| Compound | System | Theory | Remark | Electron barrier (interface that the polarization points away from) [eV] | Electron barrier (interface that the polarization points toward) [eV] | Hole barrier (interface that the polarization points away from) [eV] | Hole barrier (interface that the polarization points toward) [eV] |
|---|---|---|---|---|---|---|---|
| a shorted capacitor of polar (Pca21) Hf0.5Zr0.5O2 (001) between N-ended TiN(111) electrodes | 8 cation planes thick, ordered alloy, rock-salt TiN strained to fit the film, abrupt single-domain model, polarization counted from cubic fluorite, with 1/2 O removed for each outermost cation at its top interface, polarized away from the top interface | LDA on r2SCAN+rVV10 geometries | the same calculation in HSE06 missed its lab check | 2.14 | 3.87 | 1.92 | 0.19 |
| wurtzite-phase Al<sub>0.67</sub>Sc<sub>0.33</sub>N (0001) layer between two grounded Ti-terminated TiN (111) contacts | 8 cation planes thick, ordered alloy with zigzag chains of the rarer cation, rock-salt TiN strained to fit the film, abrupt single-domain model, with 1/3 N removed and 1/3 O added for each outermost cation at its top interface, polarized toward the top interface | TASK on r2SCAN+rVV10 geometries | the same calculation in HSE06 missed its lab check; the electrode is strained by up to 5.6% | 0.87 | 1.01 | 3.08 | 2.94 |
| a shorted capacitor of polar (Pca21) Hf0.5Zr0.5O2 (001) between W(110) electrodes | 8 cation planes thick, ordered alloy, bcc W strained to fit the film, abrupt single-domain model, polarization counted from cubic fluorite, with Sr in place of all the outermost cations and 1 O removed for each outermost cation at its top interface, polarized away from the top interface | PBEsol with a finer k-mesh on r2SCAN+rVV10 geometries | the same calculation in HSE06 missed its lab check | 0.85 | 1.80 | 3.20 | 2.25 |
| polar o-phase (Pca21) Hf<sub>0.5</sub>Zr<sub>0.5</sub>O<sub>2</sub> (111) layer between two grounded Rh (111) contacts | 6 cation planes thick, ordered alloy, fcc Rh strained to fit the film, abrupt single-domain model, polarization counted from cubic fluorite, with 1/2 N added for each outermost cation at its top interface, polarized toward the top interface | RPBE on r2SCAN+rVV10 geometries | the same calculation in HSE06 missed its lab check | 1.90 | 2.12 | 2.24 | 2.03 |
| orthorhombic (Pca2_1) Hf<sub>0.5</sub>Zr<sub>0.5</sub>O<sub>2</sub>(111) ferroelectric capacitor with Ru(0001) electrodes at zero bias | 6 cation monolayers, chemically ordered alloy, epitaxially strained hcp Ru, ideal abrupt monodomain, nonpolar reference cubic fluorite, Pt substituted for the electrode metal in the plane next to the film at the top interface, P pointing toward the bottom, away from the top interface | PBEsol on r2SCAN+rVV10 geometries | the same calculation in HSE06 missed its lab check | 2.04 | 1.77 | 1.98 | 2.25 |
| orthorhombic (Pca2_1) HfO<sub>2</sub>(111) ferroelectric capacitor with Ru(0001) electrodes at zero bias | 6 cation planes thick, hcp Ru strained to fit the film, abrupt single-domain model, polarization counted from cubic fluorite, with 1/2 O removed and 1/2 N added for each outermost cation at its top interface, polarized away from the top interface | RPBE on r2SCAN+rVV10 geometries | the same calculation in HSE06 missed its lab check | 1.88 | 2.16 | 2.67 | 2.39 |
| wurtzite-phase Zn<sub>0.67</sub>Mg<sub>0.33</sub>O (0001) layer between two grounded C-terminated TaC (111) contacts | 8-cation-layer film, minority cations ordered in zigzag chains, NaCl-type TaC electrodes strained to the film's lattice, monodomain, sharp interfaces | r2SCAN+rVV10 | the same calculation in HSE06 missed its lab check; a band edge is near the Fermi level in r2SCAN+rVV10, so carriers may spill into the film | -0.79 | 1.16 | 2.91 | 0.96 |
| polar o-phase (Pca21) Hf<sub>0.5</sub>Zr<sub>0.5</sub>O<sub>2</sub> (001) layer between two grounded Cu (001) contacts | t<sub>FE</sub> = 8 cation layers, ordered alloy, Cu (FCC) strained to match the FE, single domain, abrupt metal/FE interfaces, P = 0 for cubic fluorite | LDA on r2SCAN+rVV10 geometries | the same calculation in HSE06 missed its lab check | 1.48 | 1.80 | 2.50 | 2.18 |